First-principles data

Compound	System	Functional	Remark	Result
cubic RuSe2(100) on hexagonal YCuO2(11-22)	-	r²SCAN+rVV10	-	work of separation per unit area 1.03 J m⁻²; minimum atom–atom distance between film and substrate 2.07 Å; interface dipole barrier 0.44 eV
YAs/AlGaSb2(001)	-	r²SCAN	-	interfacial energy γ 0.58 J m⁻²
I41/amd Sn(110) on P-3m1 ZrS2(0001)	-	r²SCAN+rVV10 with HSE06 band edges	this method failed a lab check: a barrier's change between two metals on one substrate	φBn 0.26 eV; φBp 1.41 eV
trigonal Sc2C(01-11)/wurtz-stannite AgCd2GaS4(100) interface	-	r²SCAN+rVV10 with HSE06 band edges	this method failed a lab check: a barrier's change between two metals on one substrate	φBn 0.00 eV; φBp 2.23 eV
SrGe/diamond(001)	-	r²SCAN with HSE06 band edges	this method failed its lab check	φBn 4.07 eV; φBp 1.22 eV
ZrNBr/ZrSe3 vdW heterojunction	-	r²SCAN+rVV10	-	binding energy per unit area 14.47 meV Å⁻²; interface spacing 3.537 Å; interfacial dipole step ΔV -0.024 eV
Hf2Si/AlGaN2(000-1)	-	r²SCAN with HSE06 band edges	this method failed its lab check	φBn 1.45 eV; φBp 2.73 eV
amorphous Si0.8B0.2O1.38N0.35 on InAs	-	dielectric-dependent PBE0	a learned potential made the glass; this method failed its lab check	calculated forbidden gap width of the dielectric 8.277 eV
Pm-3m SmRh(100) on I4/mmm CsAuCl3(001)	-	r²SCAN+rVV10	-	minimum atom–atom distance between film and substrate 2.54 Å; interface dipole barrier -0.11 eV
RuAl(110)/single-layer α-In2Se3 (tetrahedral In down) junction	-	r²SCAN+rVV10 with HSE06 band edges	the sheet didn't stay whole; this method failed a lab check: a barrier's change between two contacts, against spectra	φBn 0.132 eV; φBp 1.405 eV
hexagonal YSi2(10-11) on orthorhombic WP2(111)	-	r²SCAN+rVV10	-	work of separation per unit area 2.09 J m⁻²; minimum atom–atom distance between film and substrate 2.43 Å; contact potential difference (CPD) -0.54 eV
ZrO2(100) (polar orthorhombic hafnia type)/Cu(111) interface	-	r²SCAN+rVV10	-	equilibrium interface separation deq 1.68 Å
Aea2 Si2CN4(100) on Pca21 HfO2(110)	-	r²SCAN+rVV10	-	work of separation per unit area 2.02 J m⁻²; minimum atom–atom distance between film and substrate 1.63 Å; interface dipole barrier 1.77 eV
tetragonal Ba2ZrO4(001) on rhombohedral CaSnF6(11-20)	-	r²SCAN+rVV10	-	work of separation per unit area 0.58 J m⁻²; minimum atom–atom distance between film and substrate 2.16 Å; interface dipole barrier -0.95 eV
cubic ScAl3(100)/tetragonal MgH2(100) interface	-	r²SCAN+rVV10 with HSE06 band edges	this method failed a lab check: a barrier's change between two metals on one substrate	φBn 1.38 eV; φBp 3.50 eV
TiC(111)/4H-SiC(000-1) interface with interstitial hydrogen	3.05×10¹⁴/cm²	HSE06	the reference site may not be converged; a lone dopant may differ; an idealized interface; the same calculation in r2SCAN failed its lab check on Si and Ge	E_interface − E_bulk(4H-SiC) of the dopant -1.96 eV; interface segregation energy with respect to a bulk-like site in TiC 0.19 eV; impurity energy difference between bulk TiC and bulk 4H-SiC, E(TiC) − E(4H-SiC) -2.15 eV